DFT results

Task: estimate the r²SCAN+SOC result for monoclinic Si₄GeSn₃ [P2, #3] (ε_[001] = +2.4%, uniaxial).
Answer: density of states within about 0.2 eV of the Fermi level 0.017 states/eV per atom, energy relative to the unstrained cell 3.870 meV/atom and uniaxial stress, positive in tension 2.087 GPa

Q: What does HSE06 give for hexagonal Zr₄InN₂S [P6̄m2, #187] (using the Zr₄InC₂S cell parameters)?
A: The calculated band gap is 0.00 eV.

Task: estimate the MACE-MPA-0+D3(BJ) (machine-learned potential) result for triclinic CF₅NS₂ [P1̄, #2] (at a pressure of 2 GPa).
Answer: lowest optical phonon at the zone centre (negative if imaginary) 49.51 cm⁻¹

Q: What does r²SCAN+rVV10 give for cubic barium lutetium palladium oxide (Ba₂LuPdO₆) [Fm3̄m, #225]?
A: The formation energy is -2.47 eV per atom.

Q: What does HSE06 give for Ca6Al2C [C2/m]?
A: The density of states within about 0.2 eV of the Fermi level is 0.885 states/eV per atom.

Q: What does r²SCAN+SOC give for monoclinic hafnium zirconium sulfide (Hf₃Zr₅S₄) [Cm, #8]?
A: The density of states within about 0.4 eV of the Fermi level is 0.355 states/eV per atom.

Task: estimate the LDA result for V4Si3Ge [R3] (remark: doubtful: it includes the strain energy of another functional's geometry).
Answer: formation energy -0.45 eV per atom

Task: estimate the PET-OMAD-S (machine-learned potential) result for rhombohedral Ga₅P₂As₂Sb [R3m, #160] (remark: without LO-TO splitting).
Answer: highest zone-center phonon frequency 352 cm⁻¹